{"formula": "tetragonal Sc20O19", "sg": "I4/m", "xc": "r2SCAN meta-GGA", "mean Bader basin volume (Sc) [Å³]": 10.4, "mean Bader basin volume (O) [Å³]": 12.3}